## (0001)-oriented β-Si$_{3}$N$_{4}$ with surface concentrations of 6.0 × 10¹⁴ NH$_{2}$/cm² and 6.0 × 10¹⁴ NH/cm², Hf atom (in C6H18HfN3; bonded to 3 N, and to 2 N of the surface) of the adsorbed product of the step N-H* + HfCp(NMe2)3 → N-Hf(NMe2)3* + CpH, θ = 0.67 nm⁻²
HSE06 ΔSCF on r2SCAN+rVV10 geometries results
remark: its lab check passed, but had no case like this; its calibration, in a metal, may not carry over; the product may have lower forms; less sure for a transition metal in a compound
core-level Hf 4f7/2 binding energy (from the vacuum level of the adsorbate-free surface, calibrated to one measured line): 19.16 eV

## hydroxylated α-cristobalite SiO$_{2}$(101) (single silanols, 4.9 OH/nm²), Hf atom (in Cl3H2HfO3Si; bonded to 3 O, and to 2 O of the surface) of the adsorbed product of the step Hf-O-H* + SiCl4 → Hf-O-SiCl3* + HCl (earlier: HfCl4 binds at O-H and loses Cl as HCl, then H2O replaces the grafted group's Cl with OH, releasing HCl (three times)), θ = 0.61 nm⁻²
r2SCAN ΔSCF on r2SCAN+rVV10 geometries results
remark: its lab check passed, but had no case like this; its calibration, in a metal, may not carry over; the product may have lower forms; less sure for a transition metal in a compound
core-level Hf 4f7/2 binding energy (from the vacuum level of the adsorbate-free surface, calibrated to one measured line): 22.99 eV

## pristine anatase TiO$_{2}$(101), Hf atom (in Cl3Hf; bonded to 3 Cl, and to 3 O of the surface) of the adsorbed product of the step HfCl4 → HfCl3* + Cl*, θ = 0.86 nm⁻²
r2SCAN ΔSCF on r2SCAN+rVV10 geometries results
remark: its lab check passed, but had no case like this; its calibration, in a metal, may not carry over; the product may have lower forms; less sure for a transition metal in a compound
core-level Hf 4f7/2 binding energy (from the vacuum level of the adsorbate-free surface, calibrated to one measured line): 22.49 eV

## clean RuAl(110), Hf atom (bonded to 4 I, and to 2 Ru and 2 Al of the surface) of intact adsorbed HfI4, θ = 1.00 nm⁻²
RPBE ΔSCF on r2SCAN+rVV10 geometries results
remark: its lab check passed, but had no case like this; partly dissociated, with a bond stretched by over 18%; its calibration, in a metal, may not carry over; less sure for a transition metal in a compound
core-level Hf 4f7/2 binding energy (from the Fermi level, calibrated to one measured line): 15.32 eV

## clean (-111) face of HfO$_{2}$ in the monoclinic phase, surface Hf atom (bonded to 6 O, and to O of the adsorbate; 0.9 Å below the adsorbate-free surface's top heavy atom; one of 3 alike) beside intact adsorbed Mo(CO)6, θ = 0.76 nm⁻²
HSE06 ΔSCF on r2SCAN+rVV10 geometries results
remark: its lab check passed, but had no case like this; its calibration, in a metal, may not carry over; less sure for a transition metal in a compound
core-level Hf 4f7/2 binding energy (from the vacuum level of the adsorbate-free surface, calibrated to one measured line): 21.63 eV

## gaseous tetramethoxohafnium (Hf(OMe)4), Hf atom (bonded to 4 O), isolated molecule
HSE06 ΔSCF on r2SCAN+rVV10 geometries results
remark: its lab check passed, but lacked some of these elements; its calibration, in a metal, may not carry over; less sure for a transition metal in a compound
core-level Hf 4f7/2 binding energy (from the vacuum level, calibrated to one measured line): 21.55 eV

## clean Ir(111) surface, Hf atom (in C6H18HfN3; bonded to 3 N, and to 3 Ir of the surface) of the adsorbed product of the step Hf(NMe2)4 → Hf(NMe2)3* + NMe2*, θ = 0.98 nm⁻²
PBEsol ΔSCF on r2SCAN+rVV10 geometries results
remark: its lab check passed, but had no case like this; its calibration, in a metal, may not carry over; the product may have lower forms; less sure for a transition metal in a compound
core-level Hf 4f7/2 binding energy (from the Fermi level, calibrated to one measured line): 14.83 eV

## Ge(100)(2×1) with 0.5 ML OH and 0.5 ML H paired on each dimer, with OH confined to one side of the row, Hf atom (in C6H18HfN3; bonded to 3 N, and to O of the surface) of the adsorbed product of the step O-H* + Hf(NMe2)4 → O-Hf(NMe2)3* + HNMe2, θ = 0.78 nm⁻²
r2SCAN ΔSCF on r2SCAN+rVV10 geometries results
remark: its lab check passed, but had no case like this; its calibration, in a metal, may not carry over; the product may have lower forms; less sure for a transition metal in a compound
core-level Hf 4f7/2 binding energy (from the vacuum level of the adsorbate-free surface, calibrated to one measured line): 19.90 eV

## CoSi$_{2}$(111) without adsorbates, its outer trilayer consisting of one Co plane between two Si planes, Hf atom (bonded to 3 N and 5 C) of intact adsorbed HfCp(NMe2)3, θ = 0.91 nm⁻²
PBEsol ΔSCF on r2SCAN+rVV10 geometries results
remark: its lab check passed, but had no case like this; its calibration, in a metal, may not carry over; less sure for a transition metal in a compound
core-level Hf 4f7/2 binding energy (from the Fermi level, calibrated to one measured line): 16.33 eV

## clean Pt(111) surface, Hf atom (in Cl3Hf; bonded to 3 Cl, and to 3 Pt of the surface) of the adsorbed product of the step HfCl4 → HfCl3* + Cl*, θ = 0.94 nm⁻²
PBEsol ΔSCF on r2SCAN+rVV10 geometries results
remark: its lab check passed, but had no case like this; the program warned about the relaxation's electronic state; its calibration, in a metal, may not carry over; the product may have lower forms; less sure for a transition metal in a compound
core-level Hf 4f7/2 binding energy (from the Fermi level, calibrated to one measured line): 15.38 eV

## gaseous tetrakis(ethylmethylamido)hafnium (Hf(NEtMe)4), Hf atom (bonded to 4 N), isolated-molecule calculation
RPBE ΔSCF on r2SCAN+rVV10 geometries results
remark: its lab check passed, but lacked some of these elements; its calibration, in a metal, may not carry over; less sure for a transition metal in a compound
core-level Hf 4f7/2 binding energy (from the vacuum level, calibrated to one measured line): 19.94 eV

## clean Ru(0001) surface, Hf atom (bonded to 12 C) of intact adsorbed HfCp2Me2, θ = 0.99 nm⁻²
r2SCAN ΔSCF on r2SCAN+rVV10 geometries results
remark: its lab check passed, but had no case like this; its calibration, in a metal, may not carry over; at best metastable, as a reacted form is lower; a charge-transfer final state, so the main line may lie higher; less sure for a transition metal in a compound
core-level Hf 4f7/2 binding energy (from the Fermi level, calibrated to one measured line): 15.85 eV

## OH-terminated 4H-SiC(0001) (one OH per surface Si atom), Hf atom (bonded to 4 I, and to 3 O of the surface) of intact adsorbed HfI4, θ = 1.02 nm⁻²
r2SCAN ΔSCF on r2SCAN+rVV10 geometries results
remark: its lab check passed, but had no case like this; an idealized termination; its calibration, in a metal, may not carry over; less sure for a transition metal in a compound
core-level Hf 4f7/2 binding energy (from the vacuum level of the adsorbate-free surface, calibrated to one measured line): 21.68 eV

## p(2×2) asymmetric-dimer reconstruction of clean Si(100), Hf atom (in C9H17HfN2; bonded to 2 N and 5 C, and to 2 Si of the surface) of the adsorbed product of the step HfCp(NMe2)3 → Hf(C5H5)(NMe2)2* + NMe2*, θ = 0.85 nm⁻²
PBEsol ΔSCF on r2SCAN+rVV10 geometries results
remark: its lab check passed, but had no case like this; its calibration, in a metal, may not carry over; the product may have lower forms; less sure, as electrons probably drifted into a level that the hole pulls down; less sure for a transition metal in a compound
core-level Hf 4f7/2 binding energy (from the vacuum level of the adsorbate-free surface, calibrated to one measured line): 20.71 eV

## Mo(110) with half a monolayer of O adsorbed at three-fold hollows in a (2×1) pattern, Hf atom (in Cl3Hf; bonded to 3 Cl, and to 2 O and Mo of the surface) of the adsorbed product of the step HfCl4 → HfCl3* + Cl*, θ = 0.89 nm⁻²
PBEsol ΔSCF on r2SCAN+rVV10 geometries results
remark: its lab check passed, but had no case like this; its calibration, in a metal, may not carry over; the product may have lower forms; less sure for a transition metal in a compound
core-level Hf 4f7/2 binding energy (from the Fermi level, calibrated to one measured line): 16.01 eV

## clean α-Al$_{2}$O$_{3}$(0001), Hf atom (in Cl2Hf; bonded to 2 Cl, and to 4 O of the surface) of the adsorbed product of the step HfCl3* → HfCl2* + Cl* (earlier: HfCl4 dissociates at its bond to Cl), θ = 0.73 nm⁻²
PBEsol ΔSCF on r2SCAN+rVV10 geometries results
remark: its lab check passed, but had no case like this; its calibration, in a metal, may not carry over; the product may have lower forms; less sure for a transition metal in a compound
core-level Hf 4f7/2 binding energy (from the vacuum level of the adsorbate-free surface, calibrated to one measured line): 22.17 eV

## clean NiAl(110), Hf atom (bonded to 3 N and 5 C) of intact adsorbed HfCp(NMe2)3, θ = 1.08 nm⁻²
RPBE ΔSCF on r2SCAN+rVV10 geometries results
remark: its lab check passed, but had no case like this; its calibration, in a metal, may not carry over; the hole is probably overscreened in this small cell; a charge-transfer final state, so the main line may lie higher; less sure for a transition metal in a compound
core-level Hf 4f7/2 binding energy (from the Fermi level, calibrated to one measured line): 16.21 eV

## clean Cu(111) surface, Hf atom (bonded to 4 Br, and to 3 Cu of the surface) of intact adsorbed HfBr4, θ = 1.14 nm⁻²
PBEsol ΔSCF on r2SCAN+rVV10 geometries results
remark: its lab check passed, but had no case like this; its calibration, in a metal, may not carry over; less sure for a transition metal in a compound
core-level Hf 4f7/2 binding energy (from the Fermi level, calibrated to one measured line): 15.72 eV